Calculated properties

GaAl₅N₆ (space group R3) by DFT (PBEsol) -> hole mass (harmonic mean over directions) 0.635 m_e
SnSiO₄ (space group Pc) by DFT (PBEsol) (remark: doubtful) -> hole mass (harmonic mean over directions) 5.358 m_e
Ta₂O₅ (space group Pmm2), uniaxially strained by +1.5% along [010] by DFT (PBEsol) -> hole mass (harmonic mean over directions) 1.854 m_e, energy relative to the unstrained cell 1.819 meV/atom, uniaxial stress, positive in tension 3.358 GPa
Cu2ZnHfSe4 (space group I-4), -1% uniaxial strain along [001] by DFT (PBEsol) (remark: doubtful) -> hole mass (harmonic mean over directions) 0.640 m_e
TlCl (space group Pm3̄m) by DFT (PBE) -> hole mass (harmonic mean over directions) 0.370 m_e; vs experiment: hole mass 0.98 m_e (CsCl structure, along perpendicular, polaron mass, X point)
TeBr₂ (space group P4₂/mnm), pressure: 4 GPa by r2SCAN+D4 -> hole mass (harmonic mean over directions) 0.331 m_e
Sr₂PbHfO₆ (space group P4/mmm) by DFT (PBEsol) (remark: doubtful) -> hole mass (harmonic mean over directions) 0.632 m_e
wurtzite BP by GFN1-xTB (tight binding) -> hole mass (harmonic mean over directions) 0.293 m_e
BiBr3 (space group P-31m) by PBE+D3 -> hole mass (harmonic mean over directions) 1.147 m_e
Ca₂ZrHfO₆ (space group Fm3̄m), in the unit cell of Sr₂ZrHfO₆ by DFT (PBE) -> hole mass (harmonic mean over directions) 1.278 m_e
LaYO3 (space group P-3m1), -1.5% biaxial strain in the (0001) plane by DFT (PBEsol) (remark: doubtful) -> hole mass (harmonic mean over directions) 6.957 m_e
GaAlB₂N₄ (space group Cm), -2% (100) biaxial strain by r2SCAN meta-GGA -> hole mass (harmonic mean over directions) 0.732 m_e, energy relative to the unstrained cell 13.53 meV/atom, mean in-plane stress, positive in tension -13.05 GPa
CuZn₂GaS₄ (space group I4̄2m), uniaxially strained by -1% along [001] by DFT (PBEsol) -> hole mass (harmonic mean over directions) 0.401 m_e
ZrTiI8 (space group C2) by PBE+D3(BJ) -> hole mass (harmonic mean over directions) 0.609 m_e
M'-LuTaO₄, uniaxially strained by +1% along [010] by DFT (PBEsol) -> hole mass (harmonic mean over directions) 2.072 m_e, energy relative to the unstrained cell 0.300 meV/atom, uniaxial stress, positive in tension 1.085 GPa
InGa₃Al₂N₆ (space group Cm), +3% (010) biaxial strain by DFT (PBEsol) (remark: doubtful) -> hole mass (harmonic mean over directions) 0.538 m_e
InGaAl₂O₆ (space group R3) by DFT (PBE) (remark: doubtful) -> hole mass (harmonic mean over directions) 2.049 m_e
CaAl₂ZrO₆ (space group R32), in the unit cell of CaAl₂TiO₆ by DFT (PBE) (remark: doubtful) -> hole mass (harmonic mean over directions) 1.864 m_e
spinel ZnIn2O4 (space group Fd-3m) by DFT (PBEsol) (remark: doubtful) -> hole mass (harmonic mean over directions) 1.651 m_e
GaBP₂ (space group P3m1) by DFT (PBEsol) (remark: doubtful: the gap is so narrow that the bands may be inverted) -> hole mass (harmonic mean over directions) 0.321 m_e
27R-SiC (space group R3m), -0.8% uniaxial strain along [11-20] by GFN1-xTB (tight binding) -> hole mass (harmonic mean over directions) 0.928 m_e; vs experiment: unstrained SiC (4H, P63mc): hole mass 1 m_e (300 K)
Si3GeO8 (space group C2) by DFT (PBEsol) -> hole mass (harmonic mean over directions) 2.383 m_e
K₂PtC₂ (space group P3̄m1) by DFT (PBEsol) (remark: doubtful) -> hole mass (harmonic mean over directions) 0.488 m_e
MgSnZn2O4 (space group P-42m), +1.6% uniaxial strain along [001], other dimensions held by mBJ (remark: doubtful) -> hole mass (harmonic mean over directions) 2.003 m_e
LiCoF₄ (space group P2₁/c), uniaxially strained by -1% along [100] by DFT (PBE) (remark: not the ground state; doubtful: the gap is so narrow that the bands may be inverted) -> hole mass (harmonic mean over directions) 6.967 m_e
Sr₂TiPbO₆ (space group P4/mmm) by DFT (PBE) (remark: doubtful) -> hole mass (harmonic mean over directions) 0.533 m_e
Ga5AlN6 (space group R3), -0.5% uniaxial strain along [0001] by DFT (PBEsol) -> hole mass (harmonic mean over directions) 0.477 m_e, energy relative to the unstrained cell 0.320 meV/atom, uniaxial stress, positive in tension -1.718 GPa
Ge₂Ga₂O₅ (space group P3̄m1) by rVV10 -> hole mass (harmonic mean over directions) 1.016 m_e
Ga₃AlP₃As (space group Cm), uniaxially strained by -3% along [010] by r2SCAN+rVV10 -> hole mass (harmonic mean over directions) 0.229 m_e
BeLu₂P₂S (space group P6̄m2) by r2SCAN meta-GGA -> hole mass (harmonic mean over directions) 0.428 m_e
InGaAl₄N₆ (space group Cm), -2.25% axial strain along [010] at fixed cross-section by DFT (PBEsol) (remark: doubtful) -> hole mass (harmonic mean over directions) 1.252 m_e
PbSe (space group Cmcm) by r2SCAN meta-GGA (remark: doubtful) -> hole mass (harmonic mean over directions) 0.193 m_e; vs experiment: PbSe (Fm-3m): hole mass 0.34 m_e (weighted average)